{"formula": "Pt2Te3", "sg": "P63/mmc", "case": "spin-orbit: if heavy", "xc": "Eliashberg theory (on r²SCAN's linear response, with PBEsol's spin-orbit correction)", "intrinsic coherence length ξ0 (r²SCAN, SOC-corrected where applicable) [nm]": 139, "relative width of the superconducting gap distribution on the Fermi surface in r2SCAN, with any spin-orbit coupling correction [%]": 33, "r2SCAN λ⟨ω²⟩ with spin-orbit correction where applied [meV²]": 83}
{"formula": "Mo1 Nb2 Pb5 Te2", "sg": "P4/mmm", "case": "spin-orbit: if heavy", "xc": "Eliashberg theory (on r²SCAN's linear response, with PBEsol's spin-orbit correction)", "intrinsic coherence length ξ0 (r²SCAN, SOC-corrected where applicable) [nm]": 41, "relative width of the superconducting gap distribution on the Fermi surface in r2SCAN, with any spin-orbit coupling correction [%]": 94, "r2SCAN λ⟨ω²⟩ with spin-orbit correction where applied [meV²]": 113, "thermodynamic critical magnetic field at 0 K [mT]": 76}
{"formula": "Ti2 V2 W3 Zn1", "sg": "P4mm", "case": "spin-orbit: if heavy", "xc": "Eliashberg theory (on r²SCAN's linear response, with PBEsol's spin-orbit correction)", "intrinsic coherence length ξ0 (r²SCAN, SOC-corrected where applicable) [nm]": 95, "relative width of the superconducting gap distribution on the Fermi surface in r2SCAN, with any spin-orbit coupling correction [%]": 69, "r2SCAN λ⟨ω²⟩ with spin-orbit correction where applied [meV²]": 297}
{"formula": "Au1 Ca1 Si3", "sg": "I4mm", "case": "spin-orbit: if heavy", "xc": "Eliashberg theory (on r²SCAN's linear response, with PBEsol's spin-orbit correction)", "intrinsic coherence length ξ0 (r²SCAN, SOC-corrected where applicable) [nm]": 325, "relative width of the superconducting gap distribution on the Fermi surface in r2SCAN, with any spin-orbit coupling correction [%]": 57, "r2SCAN λ⟨ω²⟩ with spin-orbit correction where applied [meV²]": 330}
{"formula": "Hf1 N4 Zr3", "sg": "Pm-3m", "case": "spin-orbit: if heavy", "xc": "Eliashberg theory (on r²SCAN's linear response, with PBEsol's spin-orbit correction)", "intrinsic coherence length ξ0 (r²SCAN, SOC-corrected where applicable) [nm]": 57, "relative width of the superconducting gap distribution on the Fermi surface in r2SCAN, with any spin-orbit coupling correction [%]": 46, "r2SCAN λ⟨ω²⟩ with spin-orbit correction where applied [meV²]": 1208}
{"formula": "C1 Ca1 N2 Ta2", "sg": "P6_3/mmc", "case": "spin-orbit: if heavy", "xc": "Eliashberg theory (on r²SCAN's linear response, with PBEsol's spin-orbit correction)", "intrinsic coherence length ξ0 (r²SCAN, SOC-corrected where applicable) [nm]": 110, "relative width of the superconducting gap distribution on the Fermi surface in r2SCAN, with any spin-orbit coupling correction [%]": 23, "r2SCAN λ⟨ω²⟩ with spin-orbit correction where applied [meV²]": 830}
{"formula": "Ir1 Si1 V6", "sg": "Pm-3", "case": "spin-orbit: if heavy", "xc": "Eliashberg theory (on r²SCAN's linear response, with PBEsol's spin-orbit correction)", "intrinsic coherence length ξ0 (r²SCAN, SOC-corrected where applicable) [nm]": 11, "relative width of the superconducting gap distribution on the Fermi surface in r2SCAN, with any spin-orbit coupling correction [%]": 39, "r2SCAN λ⟨ω²⟩ with spin-orbit correction where applied [meV²]": 630}
{"formula": "Au1 Ge3 La2", "sg": "P-6m2", "case": "spin-orbit: if heavy", "xc": "Eliashberg theory (on r²SCAN's linear response, with PBEsol's spin-orbit correction)", "intrinsic coherence length ξ0 (r²SCAN, SOC-corrected where applicable) [nm]": 87, "relative width of the superconducting gap distribution on the Fermi surface in r2SCAN, with any spin-orbit coupling correction [%]": 77, "r2SCAN λ⟨ω²⟩ with spin-orbit correction where applied [meV²]": 129}
{"formula": "Pt1 Si3 Th1", "sg": "I4mm", "case": "spin-orbit: if heavy", "xc": "Eliashberg theory (on r²SCAN's linear response, with PBEsol's spin-orbit correction)", "intrinsic coherence length ξ0 (r²SCAN, SOC-corrected where applicable) [nm]": 194, "r2SCAN λ⟨ω²⟩ with spin-orbit correction where applied [meV²]": 332}
{"formula": "B2 Ta1 W1", "sg": "Imma", "case": "spin-orbit: if heavy", "xc": "Eliashberg theory (on r²SCAN's linear response, with PBEsol's spin-orbit correction)", "intrinsic coherence length ξ0 (r²SCAN, SOC-corrected where applicable) [nm]": 144, "relative width of the superconducting gap distribution on the Fermi surface in r2SCAN, with any spin-orbit coupling correction [%]": 41, "r2SCAN λ⟨ω²⟩ with spin-orbit correction where applied [meV²]": 848}
{"formula": "SrBi3", "sg": "Pm-3m", "xc": "Eliashberg theory (on r²SCAN's linear response, with PBEsol's spin-orbit correction)", "intrinsic coherence length ξ0 (r²SCAN, SOC-corrected where applicable) [nm]": 45, "r2SCAN λ⟨ω²⟩ with spin-orbit correction where applied [meV²]": 46, "ω_log (r2SCAN, with any SOC correction) [meV]": 4.0}
{"formula": "Mo4ReSi3", "sg": "I4/mcm", "case": "spin-orbit: if heavy", "xc": "Eliashberg theory (on r²SCAN's linear response, with PBEsol's spin-orbit correction)", "intrinsic coherence length ξ0 (r²SCAN, SOC-corrected where applicable) [nm]": 34, "relative width of the superconducting gap distribution on the Fermi surface in r2SCAN, with any spin-orbit coupling correction [%]": 31, "r2SCAN λ⟨ω²⟩ with spin-orbit correction where applied [meV²]": 389}
{"formula": "Ac4OsCI2", "sg": "P-3m1", "case": "spin-orbit: if heavy", "xc": "Eliashberg theory (on r²SCAN's linear response, with PBEsol's spin-orbit correction)", "intrinsic coherence length ξ0 (r²SCAN, SOC-corrected where applicable) [nm]": 808, "λ × mean-squared phonon energy [meV²]": 120}
{"formula": "Ge3Te4", "sg": "R-3m", "case": "spin-orbit: if heavy", "xc": "Eliashberg theory (on r²SCAN's linear response, with PBEsol's spin-orbit correction)", "intrinsic coherence length ξ0 (r²SCAN, SOC-corrected where applicable) [nm]": 59, "relative width of the superconducting gap distribution on the Fermi surface in r2SCAN, with any spin-orbit coupling correction [%]": 23, "r2SCAN λ⟨ω²⟩ with spin-orbit correction where applied [meV²]": 99}